DD-PBE0 on HSE06 geometries predicts that Mo on In's site next to interstitial F in bixbyite In2O3 in Ia-3 (charge +1, spin 1/2, on the In site with 6 O at a mean 2.19 Å, about C1 symmetry, nucleus: Mo with 6 O at 1.85 to 2.18 Å and 1 F at 2.07 Å, part of the defect and with the most spin) (remark: transition-metal guests' couplings missed their lab check; the orbital term is left out, and may be large) has an isotropic ⁹⁵Mo hyperfine coupling a of 101 MHz and an anisotropic ⁹⁵Mo hyperfine constant b (A∥ = a + 2b) of 34.8 MHz.
r2SCAN on HSE06 geometries predicts that molybdenum at a substitutional site (Mo_{C}) in cubic diamond (C) (charge 0, spin 1, about Td symmetry, nucleus: Mo with 12 C at 1.86 to 2.59 Å, part of the defect and with the most spin) (remark: transition-metal guests' couplings missed their lab check; the orbital term is left out, and may be large) has an isotropic ⁹⁵Mo hyperfine coupling a of 42.0 MHz and an anisotropic ⁹⁵Mo hyperfine constant b (A∥ = a + 2b) of 0.00 MHz.